Simulation summary

Compound, Symmetry, Theory, Result
InGa3AlAs5, R3m, optPBE-vdW, E_f -0.34 eV atom⁻¹
hexagonal Ti2PtPdGa2, "P-6m2, hexagonal", PET-OMAD-S (machine-learned potential), polycrystalline shear modulus in the Voigt-Reuss-Hill approximation 49.37 GPa; Young's modulus (Voigt–Reuss–Hill average) 134.0 GPa; elastic modulus C11 273.6 GPa; elastic modulus C12 142.0 GPa; elastic modulus C13 93.77 GPa; elastic modulus C33 223.6 GPa